Simulation summary

Task: estimate the DFT-PBEsol result for substitutional oxygen on the nitrogen site (O_N) (next to 6 Ta) in trigonal Ta2NbCN2 in P3m1, #156 (1/8 substitution).
Answer: density of states within about 0.4 eV of the Fermi energy 0.347 states/eV per atom

Q: What does vdW-DF-cx give for hexagonal WRh3 in P63/mmc, #194?
A: The density of states within about 0.4 eV of the Fermi energy is 0.718 states/eV per atom.

Q: What does DFT-r2SCAN give for substitutional silver on the gold site (Ag_Au) in tetragonal Pd2NiAu in P4/mmm, #123 (x_Ag = 25%)?
A: The density of states within about 0.4 eV of the Fermi energy is 0.756 states/eV per atom, the spin polarization near the Fermi level is -64.58 %, the net spin magnetization integrated over the cell is 6.264 μB and the maximum local spin moment is 1.119 μB.

Q: What does DFT (LDA) give for SrAuZn2Sn in I4mm?
A: The density of states within about 0.4 eV of the Fermi energy is 0.382 states/eV per atom.

Q: What does DFT-PBEsol give for trigonal Mo3RuFe8 in P3m1, #156?
A: The density of states within about 0.4 eV of the Fermi energy is 1.183 states/eV per atom, the spin polarization near the Fermi level is 9.35 % and the maximum local spin moment is 1.109 μB.

Task: estimate the DFT-PBEsol result for substitutional scandium on the titanium site (Sc_Ti) in trigonal HfTiSi in P31m, #157 (1/9 substitution).
Answer: density of states within about 0.4 eV of the Fermi energy 0.732 states/eV per atom

Task: estimate the r2SCAN-L result for the neutral sulfur self-interstitial (S_i) in monoclinic Pt4S5Te3 in Pm, #6 (calculated in a cell of 24 atoms).
Answer: density of states within about 0.4 eV of the Fermi energy 0.214 states/eV per atom

Q: What does DFT-HSE06 give for a neutral vacant gallium site (Va_Ga) in hexagonal MgPt2Ga in P63/mmc, #194 (calculated in a cell of 32 atoms)?
A: The density of states within about 0.4 eV of the Fermi energy is 0.306 states/eV per atom.